Compound; Theory; Remark; Jump rate per path over the step edge to the lower terrace at 25 °C [s⁻¹]; Jump rate per path over the step edge to the lower terrace at 100 °C [s⁻¹]; Jump rate per path over the step edge to the lower terrace at 250 °C [s⁻¹]; Jump rate per path over the step edge to the lower terrace at 400 °C [s⁻¹]
single Cu adatom at an Co-substituted close-packed step of Cu(100), with every second edge atom replaced by Co; transition-state theory on RPBE with PBEsol's prefactor; "the same calculation in r2SCAN+rVV10 missed its lab check on barriers; the added element's arrangement is assumed"; 34; 5700; 1.9e+06; 4.9e+07